Relaxed structures from a DFT study of the aqueous equilibrium [TiO(H3SiO4)2(H2O)2] + H2O ⇌ [Ti(H3SiO4)2(OH)3(H2O)]⁻ + H⁺; ligand, in any protonation state: silicate

They can include metastable forms and fragments. Learned potentials proposed many of the starting structures.

A dissolved species (9 H, 11 O, 2 Si and 1 Ti atoms, charge -1, singlet), relaxed in B3LYP-D4 in a continuum of water:
23
pbc="F F F"
Ti -0.245 -0.006 -1.622
O 1.468 -0.717 -1.053
Si 2.575 -0.215 -0.006
O 4.041 -0.951 -0.12
O 2.032 -0.609 1.511
O 2.785 1.408 -0.167
O -0.557 -1.131 2.282
Si -1.741 -1.034 1.159
O -1.206 -1.113 -0.348
O -2.538 0.424 1.219
O -2.768 -2.242 1.601
O -2.221 1.116 -1.453
O -0.471 -0.528 -3.189
O 0.49 1.779 -1.506
H 4.6 -0.729 -0.88
H 2.585 -0.389 2.276
H 0.365 -0.919 2.001
H -3.018 0.69 2.017
H -3.625 -2.29 1.153
H -2.506 1.086 -0.512
H -2.183 2.056 -1.689
H 2.012 1.796 -0.661
H 0.128 2.518 -2.015

A dissolved species (7 H, 10 O, 2 Si and 1 Ti atoms, charge -1, singlet), relaxed in B3LYP-D4 in a continuum of water:
20
pbc="F F F"
Ti 1.742 0.013 0.347
O 0.93 -1.265 -0.787
Si -0.477 -2.033 -0.592
O -0.733 -2.333 1.003
O -1.637 -1.035 -1.219
O -0.619 -3.439 -1.417
O 0.963 1.638 -0.188
Si -0.49 2.256 0.199
O -0.542 3.893 0.17
O -1.634 1.729 -0.852
O -0.837 1.843 1.753
O 1.055 -0.297 1.858
O 3.609 -0.033 0.457
H -0.228 -1.712 1.578
H -2.558 -1.338 -1.214
H -0.135 -4.216 -1.097
H -0.592 4.334 -0.691
H -1.658 0.761 -1.033
H -0.288 1.09 2.068
H 4.13 0.145 -0.343

A dissolved species (11 H, 12 O, 2 Si and 1 Ti atoms, charge -1, singlet), relaxed in B3LYP-D4 in a continuum of water:
26
pbc="F F F"
Ti 0.258 -0.949 -1.099
O -0.897 0.539 -1.103
Si -1.589 1.781 -0.319
O -0.562 3.015 -0.087
O -2.224 1.194 1.089
O -2.825 2.459 -1.175
O 3.929 0.852 0.78
Si 2.27 0.957 0.783
O 1.695 -0.104 -0.339
O 1.825 2.459 0.608
O 1.71 0.245 2.203
O -0.586 -0.968 1.416
O 0.662 -0.947 -2.893
O -1.797 -1.947 -1.344
O 0.731 -2.691 -0.637
H -3.61 1.911 -1.322
H -1.778 0.365 1.378
H 4.307 -0.035 0.875
H -2.521 -1.339 -1.126
H 1.744 0.787 3.005
H 0.407 2.784 0.195
H 1.19 -1.671 -3.267
H 0.219 -0.626 1.877
H 0.168 -3.429 -0.365
H -0.731 -1.866 1.748
H -1.994 -2.777 -0.882

A dissolved species (11 H, 12 O, 2 Si and 1 Ti atoms, charge -1, singlet), relaxed in B3LYP-D4 in a continuum of water:
26
pbc="F F F"
Ti 0.113 0.175 0.396
O 1.351 -1.198 0.672
Si 2.928 -1.015 1.041
O 3.035 -0.321 2.528
O 3.612 -0.103 -0.142
O 3.762 -2.415 1.195
O -2.938 0.931 -1.685
Si -2.348 -0.621 -1.58
O -0.798 -0.432 -1.201
O -3.139 -1.482 -0.432
O -2.639 -1.436 -2.974
O -1.227 2.031 0.187
O 1.335 1.205 -0.755
O 0.744 1.112 1.936
O -1.41 -0.574 1.36
H 2.302 0.33 2.631
H 2.913 0.491 -0.536
H 3.996 -2.897 0.389
H -3.895 1.067 -1.763
H -2.687 -1.288 0.435
H -2.4 -1.014 -3.813
H -1.933 1.854 -0.477
H -0.707 2.762 -0.183
H 1.093 1.187 -1.692
H 0.417 1.993 2.166
H -1.48 -0.34 2.296

A dissolved species (7 H, 10 O, 2 Si and 1 Ti atoms, charge -1, singlet), relaxed in B3LYP-D4 in a continuum of water:
20
pbc="F F F"
Ti -0.113 1.262 1.356
O -1.672 0.566 0.541
Si -2.124 -0.964 0.251
O -3.744 -1.171 0.099
O -1.563 -1.483 -1.197
O -1.579 -1.9 1.496
O 2.006 1.659 -2.517
Si 1.926 0.614 -1.249
O 1.233 1.278 0.031
O 3.465 0.102 -1.003
O 1.069 -0.746 -1.637
O 0.268 -0.048 2.647
O -0.378 2.779 2.005
H -0.633 -1.23 -1.401
H -4.289 -1.082 0.894
H 4.164 0.766 -0.909
H 1.391 -1.293 -2.37
H -0.918 -1.451 2.068
H 0.258 0.129 3.6
H 1.234 2.212 -2.704

A dissolved species (9 H, 11 O, 2 Si and 1 Ti atoms, charge -1, singlet), relaxed in B3LYP-D4 in a continuum of water:
23
pbc="F F F"
Ti -0.222 0.437 -0.835
O -0.267 0.992 0.963
Si -1.223 1.688 2.07
O -2.551 2.277 1.309
O -0.492 2.899 2.91
O -1.581 0.544 3.194
O 1.399 -0.573 -0.585
Si 2.022 -2.056 -0.641
O 0.949 -3.046 -1.401
O 2.33 -2.536 0.903
O 3.477 -2.162 -1.407
O -1.959 1.262 -1.067
O 0.575 1.613 -2.037
O -0.96 -1.181 -1.535
H -2.034 0.818 4.004
H -0.359 3.747 2.458
H 2.813 -3.364 1.041
H -2.555 1.976 0.357
H 3.484 -2.077 -2.372
H -2.539 1.055 -1.814
H -1.91 -1.208 -1.722
H 0.095 -2.556 -1.542
H 1.507 1.453 -2.252

A dissolved species (11 H, 12 O, 2 Si and 1 Ti atoms, charge -1, singlet), relaxed in B3LYP-D4 in a continuum of water:
26
pbc="F F F"
Ti -0.194 0.359 1.076
O 0.753 0.511 -0.665
Si 2.272 0.058 -0.979
O 2.801 0.377 -2.501
O 2.385 -1.573 -0.742
O 3.303 0.903 -0.015
O -1.854 0.098 0.128
Si -2.039 -0.768 -1.224
O -1.265 -0.026 -2.474
O -3.583 -0.897 -1.765
O -1.462 -2.29 -0.95
O -0.805 2.511 0.773
O 1.375 1.163 1.865
O -1.004 0.327 2.776
O 0.3 -1.499 1.059
H -4.194 -1.46 -1.267
H 1.716 -1.851 -0.072
H 2.478 -0.185 -3.221
H -0.783 -2.276 -0.235
H 2.826 1.138 0.822
H -0.42 0.337 -2.124
H -0.506 3.124 1.464
H -1.901 -0.034 2.843
H -1.766 2.632 0.707
H 0.188 -1.973 1.897
H 1.38 1.296 2.824

A dissolved species (7 H, 10 O, 2 Si and 1 Ti atoms, charge -1, singlet), relaxed in B3LYP-D4 in a continuum of water:
20
pbc="F F F"
Ti 1.042 -0.646 -1.141
O -0.787 0.333 -1.088
Si -0.083 1.782 -0.891
O 1.454 1.247 -1.086
O -0.381 2.458 0.579
O -0.449 2.933 -1.999
O -1.944 -1.04 0.89
Si -0.489 -1.151 1.636
O 0.685 -1.377 0.539
O -0.565 -2.317 2.779
O -0.101 0.25 2.423
O 2.832 -1.056 -1.34
O 0.43 -1.661 -2.562
H -0.599 0.478 3.224
H -1.08 3.629 -1.761
H -0.952 -3.175 2.547
H -0.295 1.836 1.332
H -1.82 -0.509 0.059
H -0.496 -1.55 -2.827
H 3.598 -0.465 -1.315

A dissolved species with 12 outer waters (31 H, 22 O, 2 Si and 1 Ti atoms, charge -1, singlet), relaxed in B3LYP-D4 in a continuum of water:
56
pbc="F F F"
Ti 1.428 -0.71 0.323
O 0.371 -1.962 -0.565
Si -1.14 -2.492 -0.828
O -1.651 -3.359 0.481
O -2.165 -1.23 -1.093
O -1.238 -3.433 -2.15
O 0.906 0.926 -0.377
Si -0.327 1.886 -0.77
O 0.288 3.268 -1.384
O -1.297 1.226 -1.92
O -1.261 2.164 0.564
O 1.069 -0.742 2.002
O 3.246 -0.935 0.043
H -1.571 -2.883 1.349
H -2.581 -0.827 -0.275
H -0.661 -4.243 -2.172
H -0.355 3.984 -1.662
H -1.645 0.317 -1.737
H -0.8 2.051 1.45
H 3.609 -0.447 -0.742
O -0.459 -5.852 0.666
H -0.942 -4.992 0.679
H -1.137 -6.526 0.824
O 2.716 -0.8 4.129
H 2.647 0.071 4.547
H 2.078 -0.767 3.366
O -3.004 -0.03 1.134
H -2.477 -0.54 1.792
H -2.495 0.796 0.992
O -1.635 4.995 -2.036
H -2.11 4.947 -1.173
H -2.13 4.374 -2.621
O 4.081 0.528 -2.122
H 3.642 1.414 -2.152
H 5.031 0.721 -2.129
O 0.25 -5.676 -1.981
H 1.204 -5.515 -2.04
H 0.073 -5.842 -1.021
O 4.874 -0.937 2.292
H 4.337 -0.933 1.466
H 4.2 -0.877 3.003
O -1.347 -1.713 2.613
H -0.422 -1.363 2.476
H -1.41 -1.977 3.542
O -2.768 2.938 -3.528
H -3.714 2.798 -3.373
H -2.315 2.251 -2.987
O 0.019 1.65 2.827
H 0.416 0.773 2.583
H -0.604 1.455 3.543
O -2.726 4.529 0.484
H -3.671 4.317 0.49
H -2.269 3.662 0.585
O 2.912 3.034 -2.257
H 1.973 3.153 -1.983
H 2.953 3.374 -3.163

A dissolved species with 12 outer waters (31 H, 22 O, 2 Si and 1 Ti atoms, charge -1, singlet), relaxed in B3LYP-D4 in a continuum of water:
56
pbc="F F F"
Ti 1.34 0.788 -0.159
O 1.173 -0.666 -1.341
Si 0.352 -2.058 -1.246
O -0.558 -2.014 0.141
O -0.652 -2.207 -2.528
O 1.326 -3.375 -1.228
O 0.195 2.162 -0.751
Si -1.354 2.538 -0.394
O -1.576 4.15 -0.238
O -2.38 2.118 -1.582
O -1.707 1.772 1.033
O 0.616 0.231 1.284
O 3.079 1.325 0.136
H -0.305 -1.273 0.743
H -1.086 -3.093 -2.692
H 2.039 -3.378 -0.523
H -1.28 4.602 0.602
H -2.457 1.166 -1.86
H -0.993 1.147 1.312
H 3.519 1.868 -0.564
O 4.077 2.979 -1.874
H 4.858 3.494 -1.623
H 3.319 3.608 -1.802
O -0.281 -5.659 -0.793
H 0.411 -4.983 -0.965
H -0.698 -5.335 0.036
O 3.181 -3.23 0.665
H 2.779 -2.687 1.4
H 3.395 -4.085 1.068
O 2.035 -1.747 2.608
H 1.369 -2.357 3.003
H 1.517 -1.028 2.174
O 0.237 -3.578 3.695
H -0.312 -3.904 2.941
H 0.729 -4.354 4.002
O -1.246 -4.271 1.467
H -2.202 -4.288 1.623
H -1.07 -3.421 0.988
O -1.816 -4.594 -2.802
H -1.323 -5.098 -2.104
H -1.609 -5.044 -3.635
O -2.764 -0.412 -2.38
H -3.376 -0.839 -1.762
H -2.008 -1.039 -2.459
O -0.488 5.799 -2.223
H -0.962 5.278 -1.535
H -0.583 6.723 -1.948
O 1.796 4.389 -1.37
H 1.15 5.007 -1.774
H 1.25 3.61 -1.13
O -0.845 5.271 2.071
H -1.269 6.129 2.222
H -1.323 4.634 2.66
O -2.109 3.216 3.357
H -2.057 2.657 2.546
H -3.056 3.353 3.509

A dissolved species with 12 outer waters (35 H, 24 O, 2 Si and 1 Ti atoms, charge -1, singlet), relaxed in B3LYP-D4 in a continuum of water:
62
pbc="F F F"
Ti 0.472 -0.834 1.284
O 1.144 -0.364 -0.511
Si 2.6 -0.696 -1.119
O 2.789 -0.201 -2.666
O 2.861 -2.321 -1.03
O 3.741 0.123 -0.235
O -1.262 -1.14 0.498
Si -1.807 -2.061 -0.706
O -1.903 -1.291 -2.16
O -3.348 -2.546 -0.454
O -0.784 -3.357 -0.866
O -0.169 1.227 1.535
O 2.19 -0.233 1.949
O -0.17 -1.129 3.045
O 1.038 -2.671 0.952
H -3.631 -2.65 0.493
H 2.302 -2.706 -0.31
H 2.019 -0.458 -3.229
H -0.043 -3.294 -0.199
H 3.435 0.096 0.712
H -1.078 -1.154 -2.684
H 0.351 1.952 1.11
H -1.125 -0.947 3.176
H -1.127 1.41 1.366
H 1.167 -3.228 1.734
H 2.275 -0.141 2.915
O -2.618 1.344 -1.593
H -2.558 0.399 -1.857
H -1.664 1.628 -1.648
O -2.838 1.534 1.106
H -3.232 2.397 1.303
H -2.857 1.444 0.115
O 0.397 -1.106 -3.739
H 0.499 -2.094 -3.692
H 0.154 -0.911 -4.656
O 1.185 3.268 0.33
H 1.083 4.161 0.69
H 2.141 3.172 0.086
O 5.43 3.954 1.526
H 4.834 4.468 2.09
H 4.844 3.562 0.838
O 3.771 2.837 -0.411
H 3.955 3.12 -1.32
H 3.818 1.847 -0.425
O -4.182 2.783 -3.339
H -3.601 2.255 -2.738
H -3.789 2.673 -4.217
O 0.556 -3.756 -3.221
H 0.038 -3.685 -2.381
H 0.028 -4.327 -3.798
O -4.029 -2.743 2.154
H -4.986 -2.719 2.298
H -3.687 -1.897 2.536
O 0.029 1.818 -1.754
H 0.336 2.508 -1.131
H 0.382 0.988 -1.349
O 1.6 -0.242 4.861
H 1.36 0.665 5.101
H 0.855 -0.557 4.282
O -2.92 -0.423 3.089
H -2.955 0.269 2.388
H -3.315 -0.02 3.876

A dissolved species with 12 outer waters (35 H, 24 O, 2 Si and 1 Ti atoms, charge -1, singlet), relaxed in B3LYP-D4 in a continuum of water:
62
pbc="F F F"
Ti 0.112 0.052 1.239
O 1.376 0.203 -0.243
Si 2.862 -0.445 -0.329
O 3.617 -0.244 -1.76
O 2.705 -2.067 -0.037
O 3.817 0.279 0.8
O -1.439 0.164 0.023
Si -1.876 -0.667 -1.295
O -1.705 0.2 -2.683
O -3.456 -1.078 -1.31
O -0.915 -2.014 -1.394
O -0.075 2.183 1.251
O 1.584 0.289 2.436
O -1.061 -0.076 2.783
O 0.258 -1.859 1.027
H -3.915 -1.268 -0.452
H 1.831 -2.255 0.397
H 3.501 -0.972 -2.45
H -0.411 -2.157 -0.548
H 3.273 0.439 1.606
H -0.862 0.718 -2.739
H -0.131 2.713 2.089
H -1.962 0.268 2.63
H -0.488 2.691 0.508
H -0.179 -2.385 1.728
H 1.421 0.53 3.361
O 0.022 1.106 4.893
H -0.392 0.882 5.739
H -0.483 0.603 4.191
O -0.14 3.49 3.6
H -0.991 3.92 3.773
H -0.125 2.697 4.195
O -3.446 0.992 1.615
H -2.764 0.85 0.91
H -3.756 1.904 1.516
O 3.014 1.842 -3.497
H 3.509 2.647 -3.281
H 3.33 1.166 -2.855
O -0.998 3.443 -0.966
H -0.716 4.366 -1.045
H -0.385 2.921 -1.549
O -4.687 -1.378 1.092
H -5.652 -1.336 1.014
H -4.408 -0.477 1.384
O -1.281 -2.738 3.272
H -1.262 -1.747 3.236
H -0.741 -2.97 4.042
O 3.282 -2.186 -3.499
H 3.531 -2.95 -2.93
H 2.298 -2.251 -3.583
O 0.522 1.674 -2.319
H 1.33 1.846 -2.857
H 0.856 1.151 -1.544
O 0.555 -2.301 -3.693
H 0.238 -3.124 -4.095
H 0.051 -2.22 -2.847
O 3.889 -4.04 -1.516
H 3.331 -4.832 -1.508
H 3.441 -3.402 -0.908
O -3.331 2.538 -2.281
H -2.916 1.695 -2.55
H -2.608 2.977 -1.785
